According to HSE06-D3(BJ)//r²SCAN+rVV10 with a ωB97M-V cluster correction, the etch step (*Ge)2(*SiH)Ge• + CH2F2(g) → (*Ge)2(*SiH)GeF + CH2F(g) (the dangling bond taking F from CH2F2) on H/Si0.5Ge0.5(100)-(2×1) at a coverage of one H on each dimer atom (1.22 nm² cell) (remark: not checked against measurements; one random arrangement of the alloy) has a ΔE_ads prior to reaction (< 0 when bound) of -0.19 eV, an energy of reaction for infinitely separated reactants and products of 0.42 eV, a reaction energy ΔE_r (free reactants to adsorbed products, desorption excluded) of 0.19 eV and a desorption energy of the gas-phase product of 0.23 eV.
At the DD-RSH-CAM level, an Au_Si center in Si2CN4 (silicon carbodiimide nitride) (Aea2) shows a zero-phonon line (ZPL) for electron capture at q = -1 of 4.08 eV, a Franck–Condon shift for electron capture at charge -1 of 0.78 eV, an average vibrational quantum for electron capture by a centre of charge -1 of 104 meV, a classical electron capture barrier for charge state -1 of 3.46 eV, an emission maximum assuming radiative electron capture by a center of charge -1 of 3.29 eV and a free-to-bound emission linewidth at room temperature (electron capture in charge state -1) of 0.68 eV.